Simulation summary

Compound; Symmetry; Functional; Remark; Theoretical electronic band gap [eV]; experiment
scandium(III) telluride; P2/m, monoclinic; rev-vdW-DF2; -; 0.0; -
RbSnF3; Pnma; DFT-HSE06; -; 4.6; -
YTlSiO4; Pnma, orthorhombic; DFT-HSE06; -; 4.0; -
BeZn5Se4Br4; P-42m, tetragonal; evGW0; -; 4.4; -
SnZnNaAs; P212121, orthorhombic; DFT-HSE06; -; 0.6; -
Mg3Ni2Mn3O8; R-3m; r2SCAN+U; -; 1.8; -
Zn12CaLi; Fm-3c, cubic; DFT (LDA); -; 0.0; -
KNaSrHgSbAs; Pmc21; DFT-r2SCAN; -; 0.4; -
NaCs2As3O9; P213, cubic; DD-r2SCANH with spin-orbit coupling; -; 7.9; -
B-type samaria; -; DFT-HSE06; 4f levels left out; 5.3; Sm2O3 (B-form, C2/m): optical gap = 5.04 eV (film, 298 K, UV absorption edge)
TiSrLi2S4; I-42m, tetragonal; DFT-HSE06; -; 2.9; -
InGa6N7; I-4m2; DFT-HSE06; -; 2.3; -
Hf3TiO8; I-42m; DD-r2SCANH with spin-orbit coupling; -; 5.8; -
Mo4C3; C2/m, monoclinic; DFT (LDA); -; 0.0; -
Al2YGdO6; Pmn21, orthorhombic; DFT-HSE06; -; 7.0; -
OsK3N3; P63/m, hexagonal; DFT-HSE06; -; 3.7; -
Ga2BeGeN4; Pmn21, orthorhombic; DFT-HSE06; -; 4.0; -
Sn3As4; I-42m, tetragonal; DFT-HSE06; -; 0.6; -
Bi3SbS6; C2/m, monoclinic; DFT-r2SCAN; -; 1.6; -
Ga4GeAs3; P-43m, cubic; DFT-r2SCAN; -; 0.0; -
TlBaLaSc2Se2S4; Cc; DFT-r2SCAN; -; 1.7; -
TaZr3O3NS4; C2/m, monoclinic; DFT-HSE06; -; 2.5; -
BaGeO(TeO3)2; Ama2; DFT-HSE06; -; 3.5; -
BeGd6I12; R-3, rhombohedral; DFT-HSE06; -; 1.0; -